According to r2SCAN+rVV10 shifted to the HSE06 gap, C6H6ClNO2S (space group Cc, No. 9) has a refractive index n for 589 nm light polarised at 20° to the c axis of 1.57, a refractive index along the b axis at 589 nm of 1.89 and a RI at 589 nm (vibration direction 17° from a) of 1.90.
At the r2SCAN+rVV10 shifted to the HSE06 gap level, platinum triiodide (space group C2/c, No. 15) shows a refractive index n for 589 nm light polarised at 22° to the c axis of 3.61, a refractive index along the b axis at 589 nm of 4.04 and a RI at 589 nm (vibration direction 33° from a) of 3.74.